[DFT-PBEsol] CuPtAl2 [Cmmm], on the lattice of IrPtAl2: DOS within ~0.2 eV of EF = 0.274 states/eV per atom, ⟨vF⟩ = 8.135 10⁵ m/s, intraband plasma frequency ωp (isotropic average) = 6.653 eV, (ρλ)_avg over directions = 10.85 10⁻¹⁶ Ω m²
[DFT (r2SCAN)] Au1 Zn4 Zr1 [P6/mmm, hexagonal]: DOS within ~0.2 eV of EF = 0.392 states/eV per atom, intraband plasma frequency ωp (isotropic average) = 5.355 eV, intraband plasma frequency ωp (E ∥ ab) = 4.732 eV, ωp ∥ c = 6.423 eV, (ρλ)_avg over directions = 12.08 10⁻¹⁶ Ω m², ρ0λ within the basal plane = 14.78 10⁻¹⁶ Ω m²
[TM] ZrNbTi2N4 [Pmm2], on the lattice of ZrNbW2N4: DOS within ~0.2 eV of EF = 0.520 states/eV per atom
[MS2] VRu2Cd [Fm-3m], at 10 GPa: DOS within ~0.2 eV of EF = 1.038 states/eV per atom, ⟨vF⟩ = 2.745 10⁵ m/s
[hybrid DFT (HSE06)] Nb1 Pt3 Ta1 [Cmcm, orthorhombic] (remark: doubtful): DOS within ~0.2 eV of EF = 0.456 states/eV per atom
[BEEF-vdW] Ca1 Co2 Si2 [I4/mmm, tetragonal], [110] axis strained uniaxially by +2%: DOS within ~0.2 eV of EF = 0.502 states/eV per atom, strain energy = 3.939 meV per atom, σ (uniaxial, tension positive) = 4.037 GPa
[DFT-PBEsol] Pd1 Ru1 Sc2 [P4/mmm, tetragonal] (remark: doubtful): DOS within ~0.2 eV of EF = 0.307 states/eV per atom
[WC] C1 Ta1 Zr1 [P3m1, trigonal], in the unit cell of HfZrC: DOS within ~0.2 eV of EF = 1.181 states/eV per atom, ⟨vF⟩ = 2.296 10⁵ m/s
[DFT-PBEsol] Co2 Hf1 Si2 [I4/mmm, tetragonal], (110) plane strained biaxially by +2%: DOS within ~0.2 eV of EF = 0.511 states/eV per atom, strain energy = 13.49 meV per atom, mean biaxial stress (tension positive) = 8.122 GPa
[DFT (LDA)] cobalt distannide (CoSn₂) [I4/mcm, tetragonal], [100] axis strained uniaxially by +2.4%: DOS within ~0.2 eV of EF = 0.472 states/eV per atom, strain energy = 6.063 meV per atom, σ (uniaxial, tension positive) = 4.639 GPa
[hybrid DFT (HSE06)] Nb3W2Mo [Amm2]: DOS within ~0.2 eV of EF = 0.610 states/eV per atom
[hybrid DFT (HSE06)] Au2 Ba1 Ca1 Zn2 [P3̄m1, trigonal]: DOS within ~0.2 eV of EF = 0.485 states/eV per atom
[optB88-vdW] Ba2Sb [I4/mmm], -1% uniaxial strain along [110] (remark: doubtful): DOS within ~0.2 eV of EF = 0.616 states/eV per atom
[DFT (LDA)] Hf1 Ir1 Ni1 Pt1 [Pmmm, orthorhombic]: DOS within ~0.2 eV of EF = 0.769 states/eV per atom, ⟨vF⟩ = 2.956 10⁵ m/s, highest spin moment of any atom = 0.000 Bohr magnetons
[r²SCAN+SOC] Al1 Ir2 Y1 Zr1 [I4̄m2, tetragonal], ε = +2.4% along [001], all other strain components zero: DOS within ~0.2 eV of EF = 0.628 states/eV per atom, strain energy = 8.188 meV per atom, σ (uniaxial, tension positive) = 5.383 GPa
[HSEsol] TiMo2B4 [Immm]: DOS within ~0.2 eV of EF = 0.274 states/eV per atom
[PBEsol+U] anti-CdI2-type dititanium oxide [P3̄m1, trigonal], [11̄00] axis strained uniaxially by +2%: DOS within ~0.2 eV of EF = 0.369 states/eV per atom, ⟨vF⟩ = 3.821 10⁵ m/s, strain energy = 4.018 meV per atom, σ (uniaxial, tension positive) = 5.347 GPa
[hybrid DFT (HSE06)] LaCoP [I41md], +0.8% biaxial strain in the (001) plane: DOS within ~0.2 eV of EF = 0.529 states/eV per atom, strain energy = 1.529 meV per atom, mean biaxial stress (tension positive) = 1.571 GPa
[DFT (r2SCAN)] Ga2 La3 [I4/mmm, tetragonal], (001) plane strained biaxially by +1.5%: DOS within ~0.2 eV of EF = 1.136 states/eV per atom, strain energy = 2.163 meV per atom, mean biaxial stress (tension positive) = 0.686 GPa
[DFT (LDA)] C1 Cu1 Nb2 S2 [P3m1, trigonal], -1.5% (112̄0) biaxial strain, out-of-plane dimension fixed: DOS within ~0.2 eV of EF = 0.271 states/eV per atom
[HSE12+SOC] Al4 Ir5 Mo1 [P4/mmm, tetragonal]: DOS within ~0.2 eV of EF = 0.108 states/eV per atom
[DFT (LDA)] Co1 Ge1 Ir1 Mn1 [F4̄3m, cubic], at p = 12 GPa: DOS within ~0.2 eV of EF = 0.575 states/eV per atom, ⟨vF⟩ = 3.121 10⁵ m/s, spin polarization near the Fermi level = -12.50 %, highest spin moment of any atom = 3.156 Bohr magnetons
[DFT-PBEsol] Co1 Ni1 O2 Te2 [P4mm, tetragonal], (001) plane strained biaxially by -2.4%: DOS within ~0.2 eV of EF = 0.702 states/eV per atom, spin polarization near the Fermi level = 6.84 %, highest spin moment of any atom = 0.495 Bohr magnetons, mean biaxial stress (tension positive) = -5.037 GPa
[SCAN+rVV10] Cu1 Ni2 Sn1 [I4/mmm, tetragonal], +2% (001) biaxial strain, out-of-plane dimension fixed: DOS within ~0.2 eV of EF = 0.558 states/eV per atom, ⟨vF⟩ = 5.227 10⁵ m/s, strain energy = 9.538 meV per atom, mean biaxial stress (tension positive) = 6.085 GPa